First-principles data

Ga2Al2PBi3 in R3m
functional: HSE06
remark: doubtful: it includes the strain energy of another functional's geometry
formation energy per atom: -0.1 eV atom⁻¹

MgGa2Te4 in P-42m
functional: PBEsol+D3(BJ)-ATM
formation energy per atom: -0.4 eV atom⁻¹

Ti2GaC in R-3m
functional: MS-PBEl
formation energy per atom: -0.8 eV atom⁻¹

Sr4Au4InAg3 in P1
functional: r2SCAN
formation energy per atom: -0.6 eV atom⁻¹

BaAgIn2 in R3m
functional: r2SCAN
formation energy per atom: -0.4 eV atom⁻¹

Sn3Ge2Se10 in P-3m1
functional: SOGGA
remark: doubtful: it includes the strain energy of another functional's geometry
formation energy per atom: -0.2 eV atom⁻¹

V2MoSi in P42/mmc
functional: r2SCAN
formation energy per atom: -0.5 eV atom⁻¹

Cr4Te3Se5 in R3
functional: PBEsol
formation energy per atom: -0.3 eV atom⁻¹

ordered Cd0.4Zn0.6O in R-3m
functional: BLYP
remark: doubtful: it includes the strain energy of another functional's geometry
formation energy per atom: -1.3 eV atom⁻¹

Zn2TiGeO6 in R3
functional: r2SCAN
formation energy per atom: -2.2 eV atom⁻¹

MgCd2Hg3Te6 in P3m1
functional: LDA
remark: doubtful: it includes the strain energy of another functional's geometry
formation energy per atom: -0.3 eV atom⁻¹

Fe4Ni5 in I4/mmm
functional: r2SCAN
formation energy per atom: -0.1 eV atom⁻¹

ordered Ta0.25Nb0.75Mo in Pmmm
functional: optB88-vdW
formation energy per atom: -0.1 eV atom⁻¹

MgSn3 in I4/mmm
functional: HSE06
formation energy per atom: 0.1 eV atom⁻¹

TiNbAlN in P-6m2
functional: PBEsol
formation energy per atom: -1.1 eV atom⁻¹

In3Ga2As4Sb in R3m
functional: PBEsol
formation energy per atom: -0.2 eV atom⁻¹

LaPt3Cu2 in P6/mmm
functional: LDA
remark: doubtful: it includes the strain energy of another functional's geometry
formation energy per atom: -0.6 eV atom⁻¹

ScInF4 in C2/c
functional: r2SCAN+SOC
remark: doubtful: it includes the strain energy of another functional's geometry
formation energy per atom: -3.4 eV atom⁻¹

Ca2AuAs in Fm-3m
functional: PET-OMat-S (machine-learned potential)
formation energy per atom: -1.0 eV atom⁻¹

CsY2TlSe4 in P-6m2
functional: HSE06
formation energy per atom: -1.8 eV atom⁻¹

cadmium tin arsenide (CdSnAs2) in P-4m2
functional: vdW-DF2
formation energy per atom: -0.1 eV atom⁻¹
experiment: CdSnAs2 (I-42d): formation enthalpy = -60.7 kJ/mol

YCdSi in P-62m
functional: HSE06
formation energy per atom: -0.5 eV atom⁻¹

ordered Sn0.75Ge0.25 in C2/m
functional: PET-MAD-S 1.6 (machine-learned potential)
formation energy per atom: 0.1 eV atom⁻¹

Pb2Cl5F in I4mm
functional: PET-MAD-S 1.6 (machine-learned potential)
formation energy per atom: -1.2 eV atom⁻¹